Calculated properties

r2SCAN+rVV10 run on EtSH adsorbed on amorphous SiO2 with 4.1 OH per nm², associative (non-dissociative) adsorption at 0.69 nm⁻² (remark: one small patch, and a learned potential made the glass; the surface is metastable, as it has a lower form) finished: adsorption-induced deformation energy of the surface = 0.07 eV, distortion energy of the adsorbate, E_dist,ads = 0.01 eV, E_int between the deformed adsorbate and surface = -0.82 eV, nonlocal vdW term of the adsorption energy = -0.28 eV
ωB97X-D3(BJ) run on gaseous AlMe3(py)⁺, doublet, cation of: trimethyl(pyridine)aluminium finished: shortest Al–C bond length (central atom to ligand) = 1.937 Å, longest Al(center)–C(ligand) distance = 2.366 Å, Al–N distance = 1.963 Å, min ∠C-Al-C = 99 deg, max. bond angle C-Al-C = 133 deg, smallest C–Al–N valence angle = 97 deg
r2SCAN+rVV10 run on clean (110) surface of AlAs, reaction PH3(g) → PH2* + H* (dissociative adsorption; PH2 goes to the Al atom and H to the As atom) at two bonded surface atoms (bare Al and bare As), slab model with a 1.36 nm² lateral cell finished: d(P–Al) at the TS (bond formed) = 2.38 Å, d(H–As) at the TS (bond formed) = 1.74 Å, TS bond length of the P–H bond that is cleaved = 1.84 Å, νi(TS), lower bound = 843 cm-1
LAK on r2SCAN geometries run on amorphous mixed oxide of indium, gallium and zinc in the atomic proportions 2:2:1, Ga atom (bonded to 4 O; 3.08 Å from the defect) at interstitial H (charge -1; as H on metal; nearest metals Zn at 1.7 Å, Ga at 1.7 Å, Ga at 3.1 Å, Ga at 3.4 Å and Zn at 3.5 Å) (remark: such values missed their lab check; a learned potential made the glass; usually not the lowest form at this charge) finished: C_Q(⁷¹Ga) = 13.0 MHz
rev-vdW-DF2 run on bare W(110), ordered monolayer of the alkyne C14H26 (R-C≡CH → RCC* + ½ H2, R = dodecyl), 3.54 molecules per nm², 1 per cell (remark: not checked against measurements) finished: ΔE_rxn per molecule (vs uncoated surface + gas, negative if favourable) = -4.80 eV, ΔE_rxn per unit area (vs uncoated surface + gas, negative if exothermic) = -17.0 eV/nm², work function of the unfunctionalized surface = 5.07 eV
r2SCAN run on amorphous In-Ga-Zn oxide (In:Ga:Zn = 1:2:1), Ga atom (neighbours O at 1.82, 1.82, 1.85 and 1.86 Å; nearest metal In at 2.81 Å; 2.46 Å from the defect) at interstitial H (charge 0; as unbonded H; nearest metals Zn at 2.3 Å, Ga at 2.5 Å, Zn at 2.7 Å, Ga at 2.7 Å and In at 2.7 Å) (remark: a learned potential made the glass; this form is never the stable one in HSE06) finished: l = 0 component of the spin population in the atom's PAW augmentation sphere = -0.003 electrons, atomic p spin population (PAW sphere) = -0.005 electrons, l = 2 spin population in the atom's PAW augmentation sphere = 0.001 electrons
optB88-vdW//rev-vdW-DF2 run on SiCl₂F₂ on Ni/Si-terminated NiSi(111) (remark: the same calculation in rev-vdW-DF2 missed its lab check) finished: energy of adsorption (negative = exothermic) = -0.44 eV, formation energy relative to HF(g), SiH₄(g), HCl(g) and H₂(g) = -4.72 eV
r2SCAN run on elemental silicon (Si), carbon–platinum defect pair (C_Si–Pt_Si), charge 0, C3v symmetry, local vibrational mode: the highest of 2, 2-fold degenerate finished: Δω_harm (¹²C→¹³C at defect C) = -18.9 cm-1
a collision-limit estimate on ωB97M(2)//PBE0-D3(BJ) with Lindemann falloff run on gas-phase reaction CH3F → CH2F + H (remark: not checked against measurements) finished: log10 of the upper-bound first-order rate constant (s⁻¹) at 300 °C under 100 Pa of N₂ = -25.2
r2SCAN+rVV10 run on (Hf, C)-codoped AlN in the layered hexagonal structure (buckling fixed at zero, 4.17% cation and 4.17% anion substitution, respectively), zero external stress, random alloy modelled by one Al₄₆Hf₂C₂N₄₆ SQS finished: cell volume per cation = 19.89 Å^3, lattice constant ratio (c/a) = 1.265
r2SCAN run on monoclinic hafnium(IV) oxide [P2₁/c], nitrogen–titanium defect pair (N_O–Ti_Hf), charge +2, at a 3-fold site of O, C1 symmetry, atom: the defect's N, with 1 O, 1 Ti and 1 Hf as neighbours finished: Einstein frequency along the stiffest axis (all other atoms fixed) = 759 cm-1, single-atom vibrational frequency along the axis of intermediate stiffness with all other atoms frozen = 563 cm-1, lowest principal Einstein frequency of the atom with the rest of the lattice held fixed = 370 cm-1
r2SCAN+rVV10 run on clean Ru(0001), reaction [C2H3O2]* + HfCpCl3 → Cl* + [C2H3O2]Hf(C5H5)Cl2* (HfCpCl3 = trichloro(cyclopentadienyl)hafnium) at a full inhibitor layer of acetic acid (bound by AcOH → C2H3O2* + ½ H2; 7.6 per nm²), less one molecule per cell,, 1.57 nm² of surface per supercell finished: reacting Hf-O distance at the transition state = 2.02 Å, reacting Hf-Cl distance at the transition state = 3.09 Å, reacting Cl-Ru distance at the transition state = 2.63 Å
r2SCAN run on 4H-carborundum [P6₃mc], substitutional gold impurity at the silicon site (Au_Si), Si(h) site, total magnetization 3 μ_B (q = 0) and 2 μ_B (q = -1) finished: mass-weighted atomic displacement between the relaxed 0 and -1 charge states = 1.00 amu^½ Å, largest atom displacement on changing charge state, 0/-1 = 0.06 Å
ωB97M-V//ωB97X-D3(BJ) run on H atom loss from gas-phase MoHCl⁻ to give MoCl⁻ (remark: not checked against measurements; a ground state's spin is unsure) finished: energy of dissociation at 0 K = 3.10 eV
r2SCAN+rVV10 run on Al₀.₆₇Sc₀.₃₃N (wurtzite), Ga content 8.33% of cation sites, (0001)-oriented film at -1% biaxial strain, single Al₂₈Sc₁₆Ga₄N₄₈ special quasirandom structure, monodomain (remark: not checked against measurements) finished: stiffness tensor element c11 = 318 GPa, stiffness tensor element c12 = 158 GPa, stiffness tensor element c13 = 135 GPa, stiffness tensor element c33 = 238 GPa, stiffness tensor element c44 = 92 GPa
PBEsol + defect scattering theory run on RhAl [Pm-3m], W on Rh's site (remark: not checked against measurements) finished: dρ_0/dc (c → 0) = 15.3 μΩ cm per at.%
LDA run on wurtzite ZnO with Be on 25% of the cation sites, (0001) film at +2% biaxial strain, one quasi-random Zn36Be12O48 cell (remark: not checked against measurements) finished: a lattice parameter = 3.115 Å, c = 4.845 Å
ωB97M-V/SMD//B3LYP-D4 run on aqueous Si(SiH₃)₃-H + H₂F₃⁻ reaction (Si-H cleavage, Si cluster model), 3 additional explicit water molecules, 1 M etchant, associative mechanism (remark: this method missed its lab check) finished: electronic complexation energy (reactant complex minus separated reactants) = -21.7 kJ/mol, ΔEel(separated reactants → TS1, Si–F formation + 3 H transfers) = 27.0 kJ/mol, ΔEel(separated reactants → intermediate adduct) = 11.6 kJ/mol, electronic energy of transition state 2, where the silicon–hydrogen bond breaks and hydrogen is transferred, relative to infinitely separated reactants = 36.7 kJ/mol, product complex (PC) electronic energy relative to infinitely separated reactants = -61.1 kJ/mol
HSE06-D3//r2SCAN+rVV10 run on tricarbonyl(1,3-cyclohexadiene)ruthenium adsorbed on Si0.5Ge0.5(100)-(2×1), with one H on each dimer atom, coverage 0.82 per nm², intact (remark: not checked against measurements; one random arrangement of the alloy) finished: adsorption energy, defined as E(adsorbate/surface) − E(surface) − E(free adsorbate) = -0.62 eV
PBEsol run on monoclinic gallium sesquioxide, iron in an interstitial position (Feᵢ), +1 charge state with 3 unpaired e⁻ finished: d(Fe–O) to the closest O atom = 1.80 Å, d(Fe–O) for the 2nd closest O atom = 1.94 Å, Fe–O distance (3rd nearest O atom) = 2.03 Å, d(Fe–Ga) to the closest Ga atom = 2.34 Å
DD-PBE0 on HSE06 geometries run on disilicon dinitride oxide (Si₂N₂O) [Cmc2₁], substitutional boron impurity at the silicon site (B_Si), charge 0, spin 1/2, about C1 symmetry, nucleus: Si with 1 O at 1.61 Å and 3 N at 1.69 to 1.81 Å, 1.81 Å from the atom with the most spin, mean of 2 alike finished: spin-up minus spin-down electron count in the atom's Voronoi cell = -0.001 electrons
transition-state theory on ωB97M-V//r2SCAN+rVV10 run on amorphous Si₃N₄ surface with 4.3 NH₂ nm⁻² and 4.3 NH nm⁻², reaction N-H* + HfCp2Me2 → N-Hf(C5H5)2Me* + CH4 (HfCp2Me2 = bis(cyclopentadienyl)dimethylhafnium), lateral cell area 1.16 nm², under 10 Pa of gas (remark: r2SCAN+rVV10 missed its lab check on sticking probabilities; its edge-sharing tetrahedra may be unusually reactive; one patch of a glass that a learned potential made; the slab has a lower form) finished: Arrhenius activation energy of the reaction from the adsorbed state at 250 °C = 1.05 eV, lg(k/s⁻¹) for the reaction starting from the adsorbed state, 250 °C = 0.7, base-10 logarithm of the reverse rate coefficient in s⁻¹ at 250 °C = -10.3, decadic logarithm of the reaction probability per incident molecule at 250 °C = -8.6
HSE06 run on 2V_Se (adjacent, same sublayer) in free-standing monolayer 1T-ZrSe₂ (remark: depends on the cell's size; not checked against measurements) finished: E_f(q = 0), referenced to bulk Se = 6.00 eV, formation energy at q = 0 under zirconium-rich conditions = 1.30 eV, formation energy at q = 0 under selenium-rich conditions = 6.00 eV
r2SCAN+rVV10 run on initially pristine α-Al₂O₃(0001) with HCl adsorbed at 5.1 nm⁻², removal of one surface atom as H2O(g), periodic surface cell, 1.37 nm² in area (remark: not checked against measurements; an upper bound) finished: E_removal (easiest site found, any ligands from the surface) = 2.70 eV